DFT results

| Crystal | System | Functional | Remark | log₁₀(P_gas/1 bar) at T = 25 °C | log₁₀(P_gas/1 bar) at T = 100 °C | log₁₀(P_gas/1 bar) at T = 400 °C |
|---|---|---|---|---|---|---|
| one oxygen atom introduced into the amorphous Ru37Ta37N26 structure | mean over cells, most stable site half filled in equilibrium with ideal triplet O2 gas | RPBE on rescaled r2SCAN geometries | not checked against measurements; a learned potential made the glass | -82.1 | -63.6 | -31.1 |
| one oxygen atom introduced into the amorphous Ru50Ta50 structure | mean over cells, most stable site half filled in equilibrium with ideal triplet O2 gas | RPBE on rescaled r2SCAN geometries | not checked against measurements; a learned potential made the glass | -83.0 | -64.4 | -31.6 |
| one chlorine atom introduced into the amorphous WN structure | averaged over structural models, half occupation of the deepest site at equilibrium with ideal-gas Cl2 | RPBE on rescaled r2SCAN geometries | not checked against measurements; a most stable site has a host atom moved to another place, and a lower one may have been missed; the glass itself settled at a site, which makes this unsure; a learned potential made the glass | 24.7 | 21.6 | 16.1 |
| one hydrogen atom introduced into the amorphous MoN structure | averaged over structural models, half occupation of the deepest site at equilibrium with ideal-gas H2 | RPBE on rescaled r2SCAN geometries | not checked against measurements; a learned potential made the glass | 4.8 | 5.2 | 6.0 |
| an extra F atom in amorphous W2N | mean over cells, most stable site half filled in equilibrium with ideal F2 gas | RPBE on rescaled r2SCAN geometries | not checked against measurements; the glass itself settled at a site, which makes this unsure; a most stable site has a host atom moved to another place, and a lower one may have been missed; a cell of the glass isn't fully settled; a learned potential made the glass | -71.2 | -55.2 | -26.9 |
| an extra O atom in amorphous TaC | mean over cells, most stable site half filled in equilibrium with ideal triplet O2 gas | DFT (r2SCAN) | not checked against measurements; the glass itself settled at a site, which makes this unsure; a most stable site has a host atom moved to another place, and a lower one may have been missed; a learned potential made the glass | -123.3 | -96.6 | -49.4 |
| one oxygen atom introduced into the amorphous Ta50Si20N30 structure | mean over cells, most stable site half filled in equilibrium with ideal triplet O2 gas | RPBE on rescaled r2SCAN geometries | not checked against measurements; the glass itself settled at a site, which makes this unsure; a learned potential made the glass | -83.6 | -64.9 | -31.9 |
| an extra O atom in amorphous Ta50N32O18 | mean over cells, most stable site half filled in equilibrium with ideal triplet O2 gas | DFT (r2SCAN) | not checked against measurements; a learned potential made the glass | -134.7 | -105.7 | -54.4 |
| one hydrogen atom introduced into the amorphous Ta2N structure | averaged over structural models, half occupation of the deepest site at equilibrium with ideal-gas H2 | PBEsol on rescaled r2SCAN geometries | not checked against measurements; a learned potential made the glass | -15.9 | -11.3 | -3.1 |
| one nitrogen atom introduced into the amorphous TaN structure | averaged over structural models, half occupation of the deepest site at equilibrium with ideal-gas N2 | RPBE on rescaled r2SCAN geometries | not checked against measurements; the glass itself settled at a site, which makes this unsure; a most stable site has a host atom moved to another place, and a lower one may have been missed; a learned potential made the glass | -32.3 | -23.9 | -9.2 |
| one chlorine atom introduced into the amorphous Ti42Si8N50 structure | averaged over structural models, half occupation of the deepest site at equilibrium with ideal-gas Cl2 | RPBE on rescaled r2SCAN geometries | not checked against measurements; a most stable site has a host atom moved to another place, and a lower one may have been missed; the glass itself settled at a site, which makes this unsure; a site's energy may be too low, if the glass itself settled; a learned potential made the glass | -28.2 | -20.7 | -7.5 |